Calculated properties

r2SCAN meta-GGA run on WV5N3 [P3m1, no. 156] finished: density of states within about 0.2 eV of the Fermi level = 0.641 states/eV per atom
r2SCAN meta-GGA run on ErSeF [P4/nmm, no. 129], constrained to the ErSF lattice finished: density of states within about 0.2 eV of the Fermi level = 1.714 states/eV per atom, spin polarisation near the Fermi level = -89.33 %, largest spin moment on one atom = 2.802 μB
GGA-PBEsol run on IrRh2Al3 [P4/mmm, no. 123] finished: density of states within about 0.2 eV of the Fermi level = 0.282 states/eV per atom, shear modulus (Hill average) = 113.2 GPa, Young's modulus (Hill average) = 290.7 GPa, elastic constant C11 = 354.0 GPa, elastic constant C12 = 157.3 GPa, elastic constant C13 = 161.4 GPa
GGA-PBEsol run on TaGe [I41/amd, no. 141] finished: density of states within about 0.2 eV of the Fermi level = 0.783 states/eV per atom, mean Fermi velocity = 4.442 10⁵ m/s, Drude plasma energy (mean over directions) = 5.955 eV, Drude plasma energy (in the basal plane) = 6.057 eV, Drude plasma energy (along c) = 5.747 eV, resistivity times mean free path, ρλ (mean over directions) = 8.269 10⁻¹⁶ Ω m²
DFT-LDA run on Mo3S4Se2 [P3m1], on the lattice of Zr3S4Se2 finished: density of states within about 0.2 eV of the Fermi level = 1.139 states/eV per atom, largest spin moment on one atom = 0.000 μB
r2SCAN+D3(BJ) run on Zr2PdGa [P4/mmm, no. 123] finished: density of states within about 0.2 eV of the Fermi level = 0.665 states/eV per atom, Drude plasma energy (mean over directions) = 4.258 eV, Drude plasma energy (in the basal plane) = 4.618 eV, Drude plasma energy (along c) = 3.426 eV, resistivity times mean free path, ρλ (mean over directions) = 13.19 10⁻¹⁶ Ω m², resistivity times mean free path, ρλ (in the basal plane) = 11.23 10⁻¹⁶ Ω m²
MS-B86bl run on Ta4SnC2P [P-6m2, no. 187] finished: density of states within about 0.2 eV of the Fermi level = 0.388 states/eV per atom
DFT-LDA run on Zr2GeC [R3m], on the lattice of Ti2GeC finished: density of states within about 0.2 eV of the Fermi level = 0.364 states/eV per atom, mean Fermi velocity = 5.261 10⁵ m/s
DFT-LDA run on V2B3 [Cmcm, no. 63], uniaxial [100] strain of +1% finished: density of states within about 0.2 eV of the Fermi level = 0.404 states/eV per atom
GGA-PBEsol run on CaCuGaAl2 [I4mm, no. 107] finished: density of states within about 0.2 eV of the Fermi level = 0.340 states/eV per atom, shear modulus (Hill average) = 44.21 GPa, Young's modulus (Hill average) = 111.2 GPa, elastic constant C11 = 137.6 GPa, elastic constant C12 = 27.89 GPa, elastic constant C13 = 58.95 GPa
HSE03 run on MgNiCuSn [F-43m, no. 216] finished: density of states within about 0.2 eV of the Fermi level = 0.233 states/eV per atom, mean Fermi velocity = 11.35 10⁵ m/s, shear modulus (Hill average) = 44.10 GPa, Young's modulus (Hill average) = 115.9 GPa, elastic constant C11 = 130.6 GPa, elastic constant C12 = 90.23 GPa
r2SCAN meta-GGA run on WAs2 [C2/m, no. 12], +3% strain along the [010] axis, no transverse cell relaxation finished: density of states within about 0.2 eV of the Fermi level = 0.406 states/eV per atom, energy relative to the unstrained cell = 10.73 meV/atom, uniaxial stress, positive in tension = 6.315 GPa